Computed values

Gd8RhTa7O30(O2) (#5)
functional: DFT (r2SCAN)
remark: the magnetic order is undecided
maximum on-site magnetic moment: 6.87 μB
magnetization: 0.00 T
min(E_non-FM) − EFM: -1 meV per magnetic atom

La4Se (P4/nmm)
functional: r2SCAN+rVV10
maximum on-site magnetic moment: 0.16 μB
magnetization: 0.00 T
abs(P(EF)): 0.00 %
min(E_non-FM) − EFM: -32 meV per magnetic atom

LiFeO2 (Pna21)
functional: r2SCAN+U
maximum on-site magnetic moment: 3.71 μB
magnetization: 0.00 T
min(E_non-FM) − EFM: -252 meV per magnetic atom
measured: LiFeO2 (tetragonal, I41/amd): ordered moment 4.5 μB (for Fe, 77 K)

Y16MnGa15O48 (#1)
functional: r2SCANh
remark: the magnetic order is undecided
maximum on-site magnetic moment: 3.35 μB
magnetization: 0.05 T